formula, symmetry, case, functional, remark, result
ordered Hf0.5Zr0.5O2, #7, "W-on-Hf substitution paired with an interstitial H atom (W_Hf–H_i), an ordered alloy", HSE06, some electrons of W_Hf–H_i(-5) may be the host's own; W_Hf–H_i(-5) may not be converged; the host may rearrange around W_Hf–H_i(-5), metastable (4-/5-) transition level above the valence band 5.07 eV; metastable (4-/5-) transition level below the conduction band 0.51 eV
α-quartz SiO2, -, Si vacancy (V_Si), HSE06, -, metastable (0/1-) acceptor level above the valence band 4.34 eV; metastable (0/1-) acceptor level below the conduction band 3.44 eV
anatase TiO2, -, F-on-O substitution paired with a N-on-O substitution (F_O–N_O), HSE06, F_O–N_O(+8) may not be converged, metastable (8+/7+) transition level above the valence band 1.28 eV; metastable (8+/7+) transition level below the conduction band 2.37 eV
monoclinic ZrO2, #14, Hf-on-Zr substitution paired with an interstitial H atom (Hf_Zr–H_i), HSE06, -, metastable (1+/0) donor level above the valence band 5.08 eV; metastable (1+/0) donor level below the conduction band 0.13 eV; metastable (0/1-) acceptor level above the valence band 2.91 eV; metastable (0/1-) acceptor level below the conduction band 2.29 eV